When Zn3PdBa4 in Pmm2 is calculated with DFT-r2SCAN, the shortest Pd–Zn distance is 2.65 Å, the minimum Zn–Zn interatomic distance is 2.68 Å, the shortest Ba–Pd distance is 3.24 Å and the shortest Ba–Zn distance is 3.33 Å.
When Sr2Zn2Si in C2/m is calculated with DFT-r2SCAN, the shortest Zn–Si distance is 2.50 Å, the shortest Sr–Zn distance is 3.20 Å and the shortest Sr–Si distance is 3.25 Å.
We ran DFT-r2SCAN on Cr3TiGe2C2 in P3m1 and found that its shortest Cr–C distance is 2.01 Å, its shortest Ti–C distance is 2.13 Å and its shortest Cr–Ge distance is 2.65 Å.
When BeNaB3O6 in Pna21 is calculated with DFT-r2SCAN, the shortest B–O distance is 1.33 Å, the shortest Be–O distance is 1.59 Å and the shortest Na–O distance is 2.33 Å.
When ZrSc2Sr3As6 in C2/m is calculated with r²SCAN+rVV10, the shortest Zr–As distance is 2.75 Å, the shortest Sc–As distance is 2.77 Å and the shortest Sr–As distance is 3.09 Å.
When In2CuS4 in Fd-3m is calculated with DFT-r2SCAN, the shortest Cu–S distance is 2.30 Å and the shortest In–S distance is 2.62 Å.
When Pu2ScTl3S6 in C2/m is calculated with r²SCAN+rVV10, the shortest Sc–S distance is 2.62 Å, the shortest Pu–S distance is 2.78 Å and the shortest Tl–S distance is 3.17 Å.
We ran DFT-r2SCAN on Au3PdY2Ge4 in P-4m2 and found that its shortest Au–Ge distance is 2.47 Å, its shortest Pd–Ge distance is 2.56 Å and its shortest Y–Ge distance is 3.16 Å.
When CoZn2Br6 in Ibam is calculated with r²SCAN+U+rVV10, the shortest Zn–Br distance is 2.40 Å and the shortest Co–Br distance is 2.42 Å.
We ran DFT-r2SCAN on Sn2In2Au5 in C2/m and found that its shortest Au–Sn distance is 2.78 Å, its shortest Au–In distance is 2.80 Å and its minimum Au–Au interatomic distance is 2.81 Å.
We ran DFT-r2SCAN on indium in Fmmm and found that its minimum In–In interatomic distance is 3.05 Å.
We ran DFT-r2SCAN on GaRh4Ge3 in R3 and found that its shortest Rh–Ge distance is 2.46 Å and its shortest Rh–Ga distance is 2.52 Å.
We ran DFT-r2SCAN on AgSeF6 in P312 and found that its shortest Se–F distance is 1.86 Å and its shortest Ag–F distance is 2.32 Å.
We ran r²SCAN+rVV10 on SnO2Se2Cl8 in C2/c and found that its shortest O–Se distance is 1.67 Å, its shortest Sn–O distance is 2.16 Å, its shortest Se–Cl distance is 2.17 Å and its shortest Sn–Cl distance is 2.38 Å.
When C11H11CuN3O8 in P-1 is calculated with r²SCAN+rVV10, the shortest O–H distance is 0.98 Å, the shortest N–H distance is 1.05 Å, the shortest C–H distance is 1.08 Å, the shortest O–N distance is 1.23 Å, the shortest C–O distance is 1.24 Å and the shortest C–N distance is 1.32 Å.
We ran DFT-r2SCAN on Sn6In5 in C2/m and found that its shortest In–Sn distance is 3.08 Å.
When Na2GeAs2 in Ibam is calculated with r²SCAN+rVV10, the shortest Ge–As distance is 2.45 Å and the shortest Na–As distance is 2.92 Å.
When Pu2ScCaO8 in P2 is calculated with r²SCAN+U, the shortest Pu–O distance is 1.97 Å, the shortest Sc–O distance is 2.12 Å and the shortest Ca–O distance is 2.26 Å.
When NiFeZr2Sb2 in I-42d is calculated with DFT-r2SCAN, the shortest Fe–Sb distance is 2.62 Å, the shortest Zr–Fe distance is 2.62 Å and the shortest Zr–Ni distance is 2.65 Å.
We ran r²SCAN+rVV10 on C12H10CoKN10 in C2/c and found that its shortest N–H distance is 1.01 Å, its shortest C–H distance is 1.07 Å, its shortest C–N distance is 1.16 Å, its shortest Co–C distance is 1.87 Å and its shortest K–N distance is 2.83 Å.
We ran DFT-r2SCAN on double perovskite TaInCa2O6 and found that its shortest Ta–O distance is 1.98 Å, its shortest In–O distance is 2.15 Å and its shortest Ca–O distance is 2.32 Å.
We ran r²SCAN+U+rVV10 on Fe4(C2O4)(PO4)2·2H2O in P21/c and found that its shortest H–O distance is 0.98 Å, its shortest C–O distance is 1.25 Å, its shortest P–O distance is 1.53 Å and its shortest Fe–O distance is 2.01 Å.
We ran DFT-r2SCAN on VMnKS3 in Cmcm and found that its shortest Mn–S distance is 2.27 Å, its shortest V–S distance is 2.52 Å and its shortest K–S distance is 3.20 Å.
When C11H11F3N2O4S in P-1 is calculated with r²SCAN+rVV10, the shortest O–S distance is 1.45 Å.